Relaxed structures from a DFT study of these cases:
- a 2-atom Co cluster on bare Si0.5Ge0.5(100), with buckled dimers (p(2×2))
- a single Co adatom on bare Si0.5Ge0.5(100), with buckled dimers (p(2×2))
- a 3-atom Co cluster on bare Si0.5Ge0.5(100), with buckled dimers (p(2×2))

They can include metastable forms and reference structures, such as a clean host or a free molecule. Learned potentials proposed many of the starting structures, and made any amorphous part.

A slab (CoGe28H16Si28, net moment 1 μB), relaxed in r2SCAN+rVV10 with the first 32 atoms held:
73
Lattice="11.0667 0 0 0 11.0667 0 0 0 28" pbc="T T F"
H 3.598 0.842 2.015
H 9.121 0.841 2.006
H 4.704 1.916 2.021
H 10.257 1.954 2.036
H 0.807 3.582 2.037
H 6.372 3.599 2.017
H 1.93 4.685 2.029
H 7.483 4.721 2.046
H 9.133 6.326 2.044
H 3.584 6.371 2
H 4.724 7.488 2.036
H 10.237 7.505 2.044
H 0.831 9.102 2.049
H 6.342 9.119 2.042
H 1.928 10.234 2.017
H 7.467 10.225 2.018
Ge 2.767 0 2.959
Ge 8.3 0 2.959
Si 0 2.767 2.959
Ge 5.533 2.767 2.959
Ge 2.767 5.533 2.959
Si 8.3 5.533 2.959
Si 0 8.3 2.959
Si 5.533 8.3 2.959
Si 1.383 1.383 4.343
Ge 6.917 1.383 4.343
Si 4.15 4.15 4.343
Ge 9.683 4.15 4.343
Si 1.383 6.917 4.343
Si 6.917 6.917 4.343
Ge 4.15 9.683 4.343
Ge 9.683 9.683 4.343
Si 2.717 2.813 5.674
Si 0.043 5.525 5.697
Ge 5.546 5.514 5.72
Ge 2.759 8.277 5.745
Si 8.257 8.316 5.684
Si 5.537 11.062 5.722
Ge 0.003 0.034 5.762
Ge 8.336 2.726 5.788
Ge 4.087 1.388 7.006
Ge 9.652 6.909 6.987
Si 6.943 4.14 7.076
Si 1.37 4.155 7.117
Si 1.406 9.703 7.068
Si 9.712 1.376 7.23
Ge 4.175 6.899 7.205
Ge 6.915 9.688 7.161
Ge 5.524 2.759 8.408
Si 8.285 5.536 8.368
Ge 11.058 8.331 8.384
Si 2.786 11.019 8.375
Si 11.065 2.808 8.53
Ge 2.734 5.496 8.604
Si 5.614 8.248 8.596
Ge 8.348 11.049 8.671
Si 4.168 9.598 9.813
Ge 9.583 4.175 9.892
Si 7.081 6.901 9.883
Si 1.343 1.514 9.952
Ge 6.928 1.506 10.006
Ge 4.083 4.002 10.012
Ge 1.446 7.083 9.973
Si 9.709 9.531 9.966
Co 2.772 0.01 10.605
Si 6.208 4.859 10.616
Si 10.39 6.285 10.634
Si 0.62 10.467 10.819
Si 4.888 0.605 10.874
Ge 7.856 3.293 11.535
Ge 8.727 7.846 11.488
Ge 2.442 8.773 11.611
Ge 3.095 2.319 11.663

A slab (CoGe28H16Si28), relaxed in PBEsol with the first 32 atoms held:
73
Lattice="11.0667 0 0 0 11.0667 0 0 0 28" pbc="T T F"
H 3.598 0.842 2.015
H 9.121 0.841 2.006
H 4.704 1.916 2.021
H 10.257 1.954 2.036
H 0.807 3.582 2.037
H 6.372 3.599 2.017
H 1.93 4.685 2.029
H 7.483 4.721 2.046
H 9.133 6.326 2.044
H 3.584 6.371 2
H 4.724 7.488 2.036
H 10.237 7.505 2.044
H 0.831 9.102 2.049
H 6.342 9.119 2.042
H 1.928 10.234 2.017
H 7.467 10.225 2.018
Ge 2.767 0 2.959
Ge 8.3 0 2.959
Si 0 2.767 2.959
Ge 5.533 2.767 2.959
Ge 2.767 5.533 2.959
Si 8.3 5.533 2.959
Si 0 8.3 2.959
Si 5.533 8.3 2.959
Si 1.383 1.383 4.343
Ge 6.917 1.383 4.343
Si 4.15 4.15 4.343
Ge 9.683 4.15 4.343
Si 1.383 6.917 4.343
Si 6.917 6.917 4.343
Ge 4.15 9.683 4.343
Ge 9.683 9.683 4.343
Si 2.715 2.818 5.672
Si 0.045 5.529 5.69
Ge 5.548 5.511 5.719
Si 8.252 8.319 5.683
Si 5.534 11.064 5.723
Ge 0.007 0.032 5.767
Ge 8.336 2.726 5.796
Ge 2.756 8.276 5.755
Ge 4.079 1.384 7.008
Ge 9.649 6.905 6.983
Si 6.939 4.14 7.087
Si 1.369 4.166 7.105
Si 1.406 9.704 7.085
Si 9.719 1.376 7.232
Ge 4.18 6.894 7.206
Ge 6.911 9.693 7.161
Ge 5.512 2.761 8.419
Si 8.284 5.539 8.372
Ge 11.049 8.325 8.4
Si 2.777 11.029 8.395
Si 0.006 2.82 8.518
Ge 2.736 5.492 8.611
Si 5.614 8.249 8.598
Ge 8.352 11.048 8.675
Si 4.158 9.579 9.816
Si 1.365 1.535 9.913
Ge 9.592 4.179 9.885
Si 7.093 6.916 9.884
Ge 6.958 1.535 10.006
Ge 4.055 3.983 10.042
Ge 1.49 7.111 9.994
Si 9.68 9.512 9.982
Co 2.771 0.015 10.627
Si 6.221 4.841 10.571
Si 10.389 6.333 10.594
Si 0.624 10.489 10.719
Si 4.886 0.601 10.814
Ge 8.719 7.837 11.533
Ge 7.864 3.325 11.558
Ge 2.436 8.841 11.64
Ge 3.088 2.269 11.69

A slab (CoGe28H16Si28), relaxed in rev-vdW-DF2 with the first 32 atoms held:
73
Lattice="11.0667 0 0 0 11.0667 0 0 0 28" pbc="T T F"
H 3.598 0.842 2.015
H 9.121 0.841 2.006
H 4.704 1.916 2.021
H 10.257 1.954 2.036
H 0.807 3.582 2.037
H 6.372 3.599 2.017
H 1.93 4.685 2.029
H 7.483 4.721 2.046
H 9.133 6.326 2.044
H 3.584 6.371 2
H 4.724 7.488 2.036
H 10.237 7.505 2.044
H 0.831 9.102 2.049
H 6.342 9.119 2.042
H 1.928 10.234 2.017
H 7.467 10.225 2.018
Ge 2.767 0 2.959
Ge 8.3 0 2.959
Si 0 2.767 2.959
Ge 5.533 2.767 2.959
Ge 2.767 5.533 2.959
Si 8.3 5.533 2.959
Si 0 8.3 2.959
Si 5.533 8.3 2.959
Si 1.383 1.383 4.343
Ge 6.917 1.383 4.343
Si 4.15 4.15 4.343
Ge 9.683 4.15 4.343
Si 1.383 6.917 4.343
Si 6.917 6.917 4.343
Ge 4.15 9.683 4.343
Ge 9.683 9.683 4.343
Si 5.532 -0.001 5.746
Si 2.72 2.811 5.69
Si 0.05 5.528 5.708
Ge 5.551 5.508 5.736
Si 8.254 8.31 5.702
Ge 0.01 0.033 5.79
Ge 8.335 2.727 5.823
Ge 2.75 8.28 5.779
Ge 9.658 6.904 7.025
Ge 4.082 1.385 7.064
Si 6.941 4.146 7.13
Si 1.367 4.156 7.13
Si 1.409 9.713 7.137
Ge 4.179 6.891 7.241
Ge 6.909 9.685 7.194
Si 9.72 1.375 7.271
Si 8.286 5.54 8.427
Ge 5.524 2.767 8.495
Ge 11.055 8.33 8.465
Si 2.781 11.025 8.471
Si 0.011 2.813 8.565
Ge 2.73 5.481 8.657
Si 5.607 8.245 8.653
Ge 8.353 11.043 8.73
Si 7.078 6.903 9.949
Si 4.149 9.549 9.907
Si 1.344 1.545 10.012
Ge 9.583 4.159 9.958
Ge 6.955 1.513 10.101
Ge 4.042 3.984 10.133
Ge 1.478 7.087 10.071
Si 9.68 9.515 10.061
Co 2.757 0.004 10.717
Si 6.205 4.848 10.719
Si 10.378 6.305 10.728
Si 4.885 0.555 10.943
Si 0.591 10.521 10.871
Ge 8.683 7.853 11.642
Ge 7.88 3.296 11.702
Ge 3.06 2.28 11.82
Ge 2.446 8.801 11.764

A slab (Co2Ge28H16Si28), relaxed in r2SCAN+rVV10 with the first 32 atoms held:
74
Lattice="11.0667 0 0 0 11.0667 0 0 0 28" pbc="T T F"
H 3.598 0.842 2.015
H 9.121 0.841 2.006
H 4.704 1.916 2.021
H 10.257 1.954 2.036
H 0.807 3.582 2.037
H 6.372 3.599 2.017
H 1.93 4.685 2.029
H 7.483 4.721 2.046
H 9.133 6.326 2.044
H 3.584 6.371 2
H 4.724 7.488 2.036
H 10.237 7.505 2.044
H 0.831 9.102 2.049
H 6.342 9.119 2.042
H 1.928 10.234 2.017
H 7.467 10.225 2.018
Ge 2.767 0 2.959
Ge 8.3 0 2.959
Si 0 2.767 2.959
Ge 5.533 2.767 2.959
Ge 2.767 5.533 2.959
Si 8.3 5.533 2.959
Si 0 8.3 2.959
Si 5.533 8.3 2.959
Si 1.383 1.383 4.343
Ge 6.917 1.383 4.343
Si 4.15 4.15 4.343
Ge 9.683 4.15 4.343
Si 1.383 6.917 4.343
Si 6.917 6.917 4.343
Ge 4.15 9.683 4.343
Ge 9.683 9.683 4.343
Si 2.72 2.834 5.673
Si 0.069 5.503 5.685
Ge 5.56 5.495 5.693
Si 8.23 8.345 5.684
Si 5.548 11.064 5.722
Ge 8.345 2.728 5.78
Ge 2.724 8.297 5.77
Ge 0.017 11.058 5.796
Ge 9.6 6.848 6.889
Ge 4.15 1.453 6.975
Si 6.934 4.123 7.061
Ge 4.195 6.89 7.129
Si 9.736 1.4 7.213
Si 1.39 4.172 7.154
Si 1.437 9.723 7.174
Ge 6.912 9.715 7.209
Si 2.759 0.138 8.323
Si 8.277 5.505 8.317
Ge 5.572 2.761 8.434
Si 0.039 2.795 8.546
Ge 2.813 5.534 8.603
Si 5.515 8.275 8.567
Ge 8.387 0.036 8.686
Ge 10.749 7.91 8.707
Co 1.233 9.452 9.44
Si 3.66 9.349 9.545
Ge 9.621 4.215 9.842
Si 7.036 6.913 9.794
Si 1.405 1.456 9.937
Ge 4.146 4.036 10.013
Si 10.033 9.894 9.989
Ge 6.966 1.532 10.065
Ge 1.789 7.224 10.139
Co 2.948 0.029 10.586
Si 6.286 4.863 10.649
Si 10.708 6.233 10.611
Ge 9.012 7.896 10.841
Si 4.827 0.88 10.976
Si 0.597 10.812 11.432
Ge 7.959 3.335 11.561
Ge 3.045 2.458 11.692
Ge 2.351 9.12 11.877

A slab (Co2Ge28H16Si28), relaxed in PBEsol with the first 32 atoms held:
74
Lattice="11.0667 0 0 0 11.0667 0 0 0 28" pbc="T T F"
H 3.598 0.842 2.015
H 9.121 0.841 2.006
H 4.704 1.916 2.021
H 10.257 1.954 2.036
H 0.807 3.582 2.037
H 6.372 3.599 2.017
H 1.93 4.685 2.029
H 7.483 4.721 2.046
H 9.133 6.326 2.044
H 3.584 6.371 2
H 4.724 7.488 2.036
H 10.237 7.505 2.044
H 0.831 9.102 2.049
H 6.342 9.119 2.042
H 1.928 10.234 2.017
H 7.467 10.225 2.018
Ge 2.767 0 2.959
Ge 8.3 0 2.959
Si 0 2.767 2.959
Ge 5.533 2.767 2.959
Ge 2.767 5.533 2.959
Si 8.3 5.533 2.959
Si 0 8.3 2.959
Si 5.533 8.3 2.959
Si 1.383 1.383 4.343
Ge 6.917 1.383 4.343
Si 4.15 4.15 4.343
Ge 9.683 4.15 4.343
Si 1.383 6.917 4.343
Si 6.917 6.917 4.343
Ge 4.15 9.683 4.343
Ge 9.683 9.683 4.343
Si 2.714 2.84 5.669
Si 0.076 5.498 5.677
Ge 5.564 5.491 5.697
Si 8.221 8.351 5.677
Si 5.547 11.065 5.723
Ge 8.345 2.727 5.787
Ge 2.725 8.293 5.774
Ge 0.026 11.053 5.797
Ge 9.601 6.85 6.864
Ge 4.151 1.466 6.972
Si 6.947 4.136 7.075
Ge 4.196 6.884 7.136
Si 9.744 1.395 7.208
Si 1.392 4.177 7.152
Si 1.44 9.714 7.185
Ge 6.91 9.717 7.211
Si 2.759 0.146 8.323
Si 8.294 5.526 8.326
Ge 5.573 2.776 8.45
Si 0.039 2.798 8.532
Ge 2.81 5.53 8.614
Si 5.514 8.276 8.567
Ge 8.401 0.027 8.681
Ge 10.769 7.924 8.671
Co 1.237 9.467 9.455
Si 3.658 9.333 9.56
Ge 9.619 4.203 9.842
Si 7.031 6.915 9.793
Si 1.387 1.458 9.93
Si 10.053 9.898 9.989
Ge 7.003 1.545 10.058
Ge 4.111 4.013 10.054
Ge 1.81 7.239 10.153
Co 2.944 0.04 10.573
Si 6.283 4.838 10.602
Si 10.715 6.237 10.563
Ge 9.019 7.895 10.825
Si 4.833 0.916 10.895
Si 0.611 10.828 11.454
Ge 7.959 3.347 11.576
Ge 3.026 2.407 11.731
Ge 2.369 9.132 11.886

A slab (Co2Ge28H16Si28), relaxed in rev-vdW-DF2 with the first 32 atoms held:
74
Lattice="11.0667 0 0 0 11.0667 0 0 0 28" pbc="T T F"
H 3.598 0.842 2.015
H 9.121 0.841 2.006
H 4.704 1.916 2.021
H 10.257 1.954 2.036
H 0.807 3.582 2.037
H 6.372 3.599 2.017
H 1.93 4.685 2.029
H 7.483 4.721 2.046
H 9.133 6.326 2.044
H 3.584 6.371 2
H 4.724 7.488 2.036
H 10.237 7.505 2.044
H 0.831 9.102 2.049
H 6.342 9.119 2.042
H 1.928 10.234 2.017
H 7.467 10.225 2.018
Ge 2.767 0 2.959
Ge 8.3 0 2.959
Si 0 2.767 2.959
Ge 5.533 2.767 2.959
Ge 2.767 5.533 2.959
Si 8.3 5.533 2.959
Si 0 8.3 2.959
Si 5.533 8.3 2.959
Si 1.383 1.383 4.343
Ge 6.917 1.383 4.343
Si 4.15 4.15 4.343
Ge 9.683 4.15 4.343
Si 1.383 6.917 4.343
Si 6.917 6.917 4.343
Ge 4.15 9.683 4.343
Ge 9.683 9.683 4.343
Si 5.543 0 5.743
Si 2.718 2.838 5.685
Si 0.076 5.502 5.698
Ge 5.566 5.488 5.714
Si 8.226 8.342 5.698
Ge 8.345 2.728 5.814
Ge 2.716 8.3 5.8
Ge 0.027 11.053 5.824
Ge 9.6 6.842 6.922
Ge 4.149 1.465 7.02
Si 6.938 4.129 7.117
Si 1.389 4.171 7.176
Ge 4.198 6.886 7.171
Si 1.432 9.716 7.242
Ge 6.909 9.713 7.239
Si 9.746 1.398 7.253
Si 2.758 0.145 8.388
Si 8.283 5.508 8.385
Ge 5.582 2.764 8.526
Si 0.047 2.798 8.584
Si 5.523 8.272 8.621
Ge 8.395 0.027 8.734
Ge 2.806 5.524 8.655
Ge 10.778 7.885 8.768
Co 1.238 9.456 9.531
Si 3.677 9.35 9.617
Ge 9.619 4.192 9.922
Si 7.031 6.908 9.865
Si 1.396 1.471 10.014
Ge 4.114 4.026 10.127
Si 10.035 9.886 10.052
Ge 7.004 1.529 10.168
Ge 1.845 7.222 10.263
Co 2.95 0.032 10.672
Si 10.726 6.221 10.69
Si 6.274 4.865 10.754
Ge 9.003 7.894 10.957
Si 4.838 0.884 11.07
Si 0.56 10.858 11.534
Ge 7.984 3.336 11.722
Ge 3.022 2.443 11.849
Ge 2.346 9.161 12.026

A slab (Co3Ge28H16Si28, net moment 3 μB), relaxed in r2SCAN+rVV10 with the first 32 atoms held:
75
Lattice="11.0667 0 0 0 11.0667 0 0 0 28" pbc="T T F"
H 3.598 0.842 2.015
H 9.121 0.841 2.006
H 4.704 1.916 2.021
H 10.257 1.954 2.036
H 0.807 3.582 2.037
H 6.372 3.599 2.017
H 1.93 4.685 2.029
H 7.483 4.721 2.046
H 9.133 6.326 2.044
H 3.584 6.371 2
H 4.724 7.488 2.036
H 10.237 7.505 2.044
H 0.831 9.102 2.049
H 6.342 9.119 2.042
H 1.928 10.234 2.017
H 7.467 10.225 2.018
Ge 2.767 0 2.959
Ge 8.3 0 2.959
Si 0 2.767 2.959
Ge 5.533 2.767 2.959
Ge 2.767 5.533 2.959
Si 8.3 5.533 2.959
Si 0 8.3 2.959
Si 5.533 8.3 2.959
Si 1.383 1.383 4.343
Ge 6.917 1.383 4.343
Si 4.15 4.15 4.343
Ge 9.683 4.15 4.343
Si 1.383 6.917 4.343
Si 6.917 6.917 4.343
Ge 4.15 9.683 4.343
Ge 9.683 9.683 4.343
Si 2.693 2.829 5.666
Si 0.06 5.499 5.703
Ge 5.519 5.54 5.704
Si 8.254 8.309 5.7
Si 5.56 11.024 5.701
Ge 0.025 0.036 5.794
Ge 8.34 2.732 5.768
Ge 2.742 8.308 5.78
Ge 4.167 1.443 6.895
Si 6.998 4.226 7.005
Ge 9.685 6.898 6.989
Si 9.681 1.367 7.218
Si 1.324 4.098 7.159
Ge 4.135 6.889 7.212
Ge 6.844 9.617 7.19
Si 1.438 9.749 7.175
Ge 5.65 2.79 8.258
Si 8.291 5.562 8.382
Ge 10.958 8.389 8.439
Si 11.001 2.753 8.59
Ge 2.606 5.556 8.607
Ge 8.28 11.025 8.608
Si 5.507 8.205 8.669
Si 3.193 0.41 8.764
Co 1.691 9.964 9.375
Si 1.079 1.047 9.79
Ge 4.198 4.107 9.753
Ge 6.829 1.458 9.924
Ge 9.499 4.149 9.894
Si 7.046 6.869 9.909
Si 3.857 9.408 9.931
Si 9.395 9.616 10.199
Si 6.269 4.795 10.646
Co 0.038 8.223 10.618
Si 4.796 0.335 10.653
Ge 3.136 2.132 10.688
Si 10.442 6.134 10.836
Ge 1.715 6.416 10.819
Si 0.186 10.487 11.319
Ge 7.825 3.146 11.542
Co 2.244 0.236 11.678
Ge 8.601 7.795 11.671
Ge 2.216 8.73 11.653

A slab (Co3Ge28H16Si28, net moment 2 μB), relaxed in r2SCAN+rVV10 with the first 32 atoms held:
75
Lattice="11.0667 0 0 0 11.0667 0 0 0 28" pbc="T T F"
H 3.598 0.842 2.015
H 9.121 0.841 2.006
H 4.704 1.916 2.021
H 10.257 1.954 2.036
H 0.807 3.582 2.037
H 6.372 3.599 2.017
H 1.93 4.685 2.029
H 7.483 4.721 2.046
H 9.133 6.326 2.044
H 3.584 6.371 2
H 4.724 7.488 2.036
H 10.237 7.505 2.044
H 0.831 9.102 2.049
H 6.342 9.119 2.042
H 1.928 10.234 2.017
H 7.467 10.225 2.018
Ge 2.767 0 2.959
Ge 8.3 0 2.959
Si 0 2.767 2.959
Ge 5.533 2.767 2.959
Ge 2.767 5.533 2.959
Si 8.3 5.533 2.959
Si 0 8.3 2.959
Si 5.533 8.3 2.959
Si 1.383 1.383 4.343
Ge 6.917 1.383 4.343
Si 4.15 4.15 4.343
Ge 9.683 4.15 4.343
Si 1.383 6.917 4.343
Si 6.917 6.917 4.343
Ge 4.15 9.683 4.343
Ge 9.683 9.683 4.343
Si 5.523 0.002 5.71
Si 2.753 2.799 5.696
Si 0.042 5.535 5.702
Ge 5.542 5.505 5.735
Ge 2.749 8.266 5.736
Si 8.259 8.314 5.666
Ge 0.006 0.035 5.767
Ge 8.315 2.74 5.812
Ge 9.667 6.951 6.976
Ge 4.165 1.413 7.058
Si 6.888 4.112 7.132
Si 1.382 4.155 7.114
Ge 6.848 9.632 7.109
Si 1.393 9.665 7.071
Si 9.745 1.413 7.216
Ge 4.17 6.923 7.198
Si 2.732 0.011 8.338
Si 8.188 5.645 8.286
Ge 11.042 8.296 8.536
Ge 8.141 0.023 8.604
Ge 5.74 2.556 8.624
Si 11.041 2.97 8.595
Ge 2.801 5.458 8.616
Si 5.454 8.364 8.642
Co 10.1 1.055 9.472
Si 1.291 1.286 9.723
Ge 9.675 4.551 9.817
Si 6.916 6.912 9.802
Si 4.021 9.845 9.849
Ge 4.302 4.106 9.993
Ge 1.669 7.125 10.032
Co 7.132 1.358 10.127
Si 10.923 10.172 10.202
Si 10.532 6.601 10.649
Si 5.051 0.717 10.726
Ge 8.787 8.283 10.677
Ge 7.66 3.526 10.824
Co 8.768 10.528 10.796
Ge 3.129 2.195 11.08
Si 6.028 5.257 11.293
Ge 2.076 9.229 11.293
Si 9.058 1.589 11.459
Ge 6.846 10.763 11.945

A slab (Co3Ge28H16Si28, net moment 1.9 μB), relaxed in PBEsol with the first 32 atoms held:
75
Lattice="11.0667 0 0 0 11.0667 0 0 0 28" pbc="T T F"
H 3.598 0.842 2.015
H 9.121 0.841 2.006
H 4.704 1.916 2.021
H 10.257 1.954 2.036
H 0.807 3.582 2.037
H 6.372 3.599 2.017
H 1.93 4.685 2.029
H 7.483 4.721 2.046
H 9.133 6.326 2.044
H 3.584 6.371 2
H 4.724 7.488 2.036
H 10.237 7.505 2.044
H 0.831 9.102 2.049
H 6.342 9.119 2.042
H 1.928 10.234 2.017
H 7.467 10.225 2.018
Ge 2.767 0 2.959
Ge 8.3 0 2.959
Si 0 2.767 2.959
Ge 5.533 2.767 2.959
Ge 2.767 5.533 2.959
Si 8.3 5.533 2.959
Si 0 8.3 2.959
Si 5.533 8.3 2.959
Si 1.383 1.383 4.343
Ge 6.917 1.383 4.343
Si 4.15 4.15 4.343
Ge 9.683 4.15 4.343
Si 1.383 6.917 4.343
Si 6.917 6.917 4.343
Ge 4.15 9.683 4.343
Ge 9.683 9.683 4.343
Si 2.688 2.834 5.652
Si 0.063 5.502 5.693
Ge 5.521 5.537 5.711
Si 8.253 8.312 5.711
Si 5.571 11.021 5.722
Ge 0.02 0.04 5.787
Ge 8.324 2.736 5.775
Ge 2.753 8.287 5.78
Ge 4.161 1.459 6.891
Si 6.985 4.226 7.034
Ge 9.697 6.899 6.992
Si 1.329 4.105 7.133
Si 1.47 9.77 7.132
Si 9.663 1.362 7.204
Ge 4.128 6.857 7.238
Ge 6.861 9.61 7.238
Ge 5.629 2.795 8.324
Si 8.293 5.574 8.395
Ge 0.019 8.332 8.426
Si 10.995 2.759 8.519
Ge 2.594 5.512 8.643
Si 3.191 0.368 8.741
Si 5.518 8.168 8.695
Ge 8.353 10.999 8.671
Co 1.679 9.907 9.348
Si 1.077 1.065 9.711
Ge 6.875 1.456 9.947
Ge 4.089 3.983 9.889
Ge 9.473 4.093 9.877
Si 7.048 6.848 9.942
Si 3.794 9.313 9.863
Si 9.514 9.69 10.369
Si 4.834 0.276 10.539
Si 6.233 4.73 10.594
Co 11.057 8.166 10.592
Si 10.324 6.138 10.8
Ge 3.02 1.927 10.863
Ge 1.663 6.137 10.934
Si 0.5 10.528 11.364
Ge 7.82 3.152 11.58
Ge 2.087 8.479 11.622
Co 2.925 10.593 11.554
Ge 8.615 7.783 11.724

A slab (Co3Ge28H16Si28, net moment 2 μB), relaxed in rev-vdW-DF2 with the first 32 atoms held:
75
Lattice="11.0667 0 0 0 11.0667 0 0 0 28" pbc="T T F"
H 3.598 0.842 2.015
H 9.121 0.841 2.006
H 4.704 1.916 2.021
H 10.257 1.954 2.036
H 0.807 3.582 2.037
H 6.372 3.599 2.017
H 1.93 4.685 2.029
H 7.483 4.721 2.046
H 9.133 6.326 2.044
H 3.584 6.371 2
H 4.724 7.488 2.036
H 10.237 7.505 2.044
H 0.831 9.102 2.049
H 6.342 9.119 2.042
H 1.928 10.234 2.017
H 7.467 10.225 2.018
Ge 2.767 0 2.959
Ge 8.3 0 2.959
Si 0 2.767 2.959
Ge 5.533 2.767 2.959
Ge 2.767 5.533 2.959
Si 8.3 5.533 2.959
Si 0 8.3 2.959
Si 5.533 8.3 2.959
Si 1.383 1.383 4.343
Ge 6.917 1.383 4.343
Si 4.15 4.15 4.343
Ge 9.683 4.15 4.343
Si 1.383 6.917 4.343
Si 6.917 6.917 4.343
Ge 4.15 9.683 4.343
Ge 9.683 9.683 4.343
Si 2.688 2.833 5.683
Si 0.068 5.494 5.71
Ge 5.524 5.532 5.725
Si 8.256 8.306 5.726
Si 5.559 11.026 5.726
Ge 0.025 0.04 5.828
Ge 8.338 2.734 5.805
Ge 2.738 8.307 5.8
Ge 4.159 1.445 6.943
Ge 9.705 6.892 7.029
Si 7.001 4.233 7.065
Si 1.327 4.108 7.185
Ge 4.12 6.869 7.243
Ge 6.837 9.611 7.233
Si 1.464 9.769 7.216
Si 9.676 1.369 7.276
Ge 5.647 2.801 8.362
Si 8.296 5.578 8.453
Ge 0.029 8.284 8.531
Si 10.996 2.779 8.63
Ge 2.499 5.644 8.683
Si 5.48 8.198 8.708
Ge 8.269 11.026 8.696
Si 3.171 0.433 8.846
Co 1.647 9.97 9.443
Si 1.04 1.06 9.83
Ge 4.138 4.166 9.818
Ge 9.474 4.128 9.991
Si 7.023 6.883 9.96
Si 3.815 9.379 9.986
Ge 6.801 1.45 10.074
Si 9.35 9.59 10.322
Si 6.233 4.802 10.747
Co 11.033 8.198 10.719
Si 4.719 0.311 10.788
Ge 3.064 2.188 10.849
Si 10.333 6.159 10.996
Ge 1.703 6.35 11.101
Si 0.147 10.532 11.417
Co 2.231 0.208 11.675
Ge 7.816 3.151 11.726
Ge 8.493 7.801 11.841
Ge 2.109 8.801 11.765
